Calculated properties

## α-aluminum(III) oxide (R3̄c), nearest-neighbor Cl_O–Hᵢ pair, charge +2, atom: Al with 5 O at 1.81 to 2.02 Å and 1 Cl at 2.13 Å, 2.1 Å from the defect
PBEsol ΔSCF on r2SCAN geometries results
remark: such values missed their lab check, which had only other elements
ΔBE(Al 2p) vs. defect-free bulk: 0.64 eV

## Al₂O₃ film on the Al₀.₂₅Ga₀.₇₅N(0001) substrate, Al atom (bonded to 2 O at 1.78 to 1.87 Å and 2 N at 1.79 to 1.85 Å; 1.7 Å from the defect's centre; 0.7 Å into the amorphous Al2O3 from the interface at the N face (000-1) of Al0.25Ga0.75N) at an O vacancy (charge 0; 1.1 Å into the amorphous Al2O3 from the interface at the N face (000-1) of Al0.25Ga0.75N) in a stack
HSE06 ΔSCF results
remark: atoms' shifts narrowly missed their lab check; one small model of the interface; the glass has partly ordered; atoms move off their sites; the frozen core made Al's shifts 12% off in test molecules; includes this model's interface dipole
Al 2p BE shift (reference: mean line position inside defect-free Al₀.₂₅Ga₀.₇₅N): 0.13 eV

## w-aluminium nitride, nearest-neighbor v_Al–Hᵢ pair, charge -2, atom: Al with 4 N at 1.79 to 1.91 Å, 3.1 Å from the defect
HSE06 ΔSCF on r2SCAN geometries results
remark: such values missed their lab check, which had only other elements
ΔBE(Al 2p) vs. defect-free bulk: -1.37 eV

## m-HfO₂(001) between two Ti₃AlC(001) contacts, Al atom (bonded to 1 O at 1.88 Å, 1 N at 2.00 Å and 3 Ti at 2.81 to 2.98 Å; bonded to the added N; in the electrode's outer plane) at interstitial N (0.4 Å outside the electrode's outer plane) in a stack
LAK ΔSCF on r2SCAN geometries results
remark: atoms' shifts narrowly missed their lab check; one small model of the interface; the stack's own moments are left out; the frozen core made Al's shifts 12% off in test molecules
Al 2p core-level shift (CLS) referenced to the mean binding energy within the electrode in the absence of the defect: 1.23 eV